Simulation summary

Crystal	Case	Method	Remark	Average distance between the defect H atom and 4 neighboring Ca atoms [angstrom]
fluorite calcium fluoride	vacancy–H complex (V$_{\mathrm{F}}$–H$_{\mathrm{i}}$), tetrahedral T$_d$ center with net charge 0	RPBE at r2SCAN's lattice	the H fills the vacancy	2.336